Computed values

LiGa2PS2 [Cmc21], (010) surface
functional: r²SCAN
surface energy: 0.27 J/m²

YAlF6(10-11) slab [R-3, rhombohedral]
functional: r²SCAN
surface energy: 0.97 J/m²

NbTeI(11-22) slab [P31m, trigonal]
functional: r²SCAN+rVV10
surface energy: 0.29 J/m²

Cs6ZnTl6Sn6(40-47) slab [R-3, rhombohedral]
functional: PBEsol
remark: perhaps lowered by a distortion
surface energy: 0.16 J/m²

CuAu-ordered InAlAs2(100) slab [P-4m2, tetragonal]
functional: r²SCAN+rVV10
surface energy: 0.83 J/m²

Zn7BeTe8(110) slab [F-43m, cubic]
functional: r²SCAN+rVV10
surface energy: 0.45 J/m²

Li2LaGaSe4(101) slab [I-42m, tetragonal]
functional: r²SCAN
surface energy: 0.50 J/m²

Li2CuVO4(110) slab [Pmn2_1, orthorhombic]
functional: r²SCAN
surface energy: 0.53 J/m²